According to RPBE, Ti_Ir at the IrAl(110)/α-quartz SiO2(0001) coincidence interface with O-terminated SiO2 (one solute atom per 1.27 nm², matched at 10:6 surface cells, rotated by 0°, SiO2 strained by 1.4% and -0.6%) (remark: not checked against measurements; an idealized interface, with no sites tried inside the SiO2; the partner has distorted) has an impurity segregation energy at the most favourable site with respect to a substitutional lattice site in bulk IrAl (negative = exothermic) of -4.25 eV.